Calculated properties

| Crystal | Space group | Case | Method | Surface energy [J/m²] |
|---|---|---|---|---|
| C2CsN5 | C2/c, No. 15 | (10-3) surface plane | r2SCAN meta-GGA | 0.10 |